Calculated properties

formula  space group  case  theory  result
delafossite AgScO2  -  -  HSE  theoretical minimum direct band gap 4.16 eV; ρ 5.54 g/cc; energy relative to competing phases -28 meV atom⁻¹
Ta8MoGa2Sn  Cccm  (331) surface  GGA-PBEsol  WF 4.10 eV